Simulation summary

Calculations on Li₃SbSe₄ [#215] with DD-RSH-CAM yield a calculated band gap of 3.98 eV. With BLYP+U, we obtain for plutonium trichloride [#176] (+4.5% biaxial strain in (0001), no Poisson relaxation) a total magnetic moment per atom of 1.25 μ_B/atom. Calculations on LaReSi₂ [#63] with HSE06 yield an average volume per atom of 19.3 Å3/atom. Calculations on Fe₄Co₅ [#139] (in the unit cell of Fe₄Pd₅) with rVV10 yield a total magnetic moment per atom of 2.11 μ_B/atom. With r²SCAN, we obtain for Hf₄C₂SbP [#187] a room-temperature resistivity of 68.6 micro-ohm cm. Calculations on Ba2NbSnO6 [Fm-3m] with TPSS yield an electronic density of states near the Fermi level (within about 0.4 eV) of 0.196 states/eV per atom. Calculations on ordered GaP₀.₂₅As₀.₂₅Sb₀.₅ [#38] with HSE06 yield a calculated E_g (direct) of 0.733 eV. With PBEsol, we obtain for Ca₂Ag₃Au [#166] an elastic modulus C33 of 109.1 GPa, an elastic modulus C44 of 18.02 GPa, a ν (Hill average) of 0.368, a longitudinal sound velocity v_l (polycrystalline) of 3.565 km/s, a transverse elastic wave velocity in the polycrystal of 1.630 km/s and a Debye temperature from elastic constants of 198.1 K. With PBEsol, we obtain for RbBiSeTe [R3m] (remark: without LO-TO splitting) a highest phonon wavenumber at q = 0 (without LO–TO splitting) of 143 cm⁻¹. With optB86b-vdW, we obtain for TiVSi₂ [#26] an electronic density of states near the Fermi level (within about 0.2 eV) of 0.693 states/eV per atom. Calculations on TiVCSi [#25] with vdW-DF2 yield an electronic density of states near the Fermi level (within about 0.2 eV) of 0.719 states/eV per atom. With MACE-MPA-0 (machine-learned potential), we obtain for CrB-type nickel monoboride (shear strain of +1.5% between the [010] and [100] directions) (remark: without LO-TO splitting) a highest phonon wavenumber at q = 0 (without LO–TO splitting) of 694 cm⁻¹. Calculations on VPt [#123] with PBEsol yield a transverse elastic wave velocity in the polycrystal of 3.255 km/s and a Debye temperature from elastic constants of 449.6 K. Calculations on ordered Sc₀.₅Al₀.₅N [#160] (uniaxial strain ∥ [0001]: +3%) with PBEsol yield an average volume per atom of 12.5 Å3/atom. Calculations on ordered InP₀.₆Sb₀.₄ [#119] with PET-OMAD-S (machine-learned potential) yield an elastic modulus C44 of 30.24 GPa, a ν (Hill average) of 0.315, a H_V (empirical estimate) of 3.427 GPa, a longitudinal sound velocity v_l (polycrystalline) of 4.000 km/s, a transverse elastic wave velocity in the polycrystal of 2.079 km/s and a Debye temperature from elastic constants of 226.0 K. Calculations on Al2S2IBr [Cm] with rVV10 yield a G_H of 8.54 GPa, a VRH Young's modulus of 22.04 GPa and a ν (Hill average) of 0.290.